rhombohedral graphite (carbon) in R-3m, no. 166, substitutional P atom, 1 in every 64 substituted
functional: hybrid DFT (HSE06)
remark: doubtful: it includes the strain energy of another functional's geometry
substitution energy: 3.4 eV

Pb3SnS4 in Amm2, neutral Sn-on-S antisite (next to 3 Pb and 2 Sn), 24-atom cell, from the pure elements
functional: MACE-MPA-0 (machine-learned potential)
remark: doubtful: it includes the strain energy of another functional's geometry
formation energy: 2.1 eV